Computed values

| crystal | space group | functional | largest principal hole effective mass [m_e] | m*_DOS,h [m_e] | N_v at 300 K [cm^-3] |
|---|---|---|---|---|---|
| tetradymite-type Bi2Te2Se | R-3m, No. 166 | HSE06 + spin-orbit coupling | 0.61 | 1.6 | 5.2e+19 |
| Ta2NiS5 | Cmcm | HSE06 + spin-orbit coupling | 14 | 1.2 | 3.2e+19 |
| BaIr2O6 | P-31m | DFT-HSE06 | 11 | 11 | 9.1e+20 |
| trigonal Sb4SiTe7 | P-3m1, No. 164 | HSE06 + spin-orbit coupling | 0.58 | 0.074 | 5.1e+17 |
| trigonal BiSiTe3 | P-31m, No. 162 | HSE06 + spin-orbit coupling | 0.43 | 0.29 | 3.9e+18 |
| monoclinic Bi4FeS7 | C2/m, No. 12 | DFT-HSE06 | 1.6 | 2.3 | 8.6e+19 |
| Fe2VSe4 | C2/m | DFT-HSE06 | 12 | 0.74 | 1.6e+19 |
| Cu2ZnSnTeSe3 | Cm | HSE06 + spin-orbit coupling | 1.5 | 0.42 | 6.8e+18 |
| monoclinic FeV2S4 | C2/m, No. 12 | DFT-HSE06 | 2.5 | 2.8 | 1.2e+20 |